{"compound": "Cu at the Σ7 (213̄0)[0001] symmetric tilt grain boundary in hcp Ru", "system": "1.64 solute atoms/nm²", "method": "PBEsol", "remark": "the same calculation in r2SCAN missed its lab check", "segregation energy at the most stable site, relative to the most stable site in bulk Ru (negative = bound) [eV]": -0.75}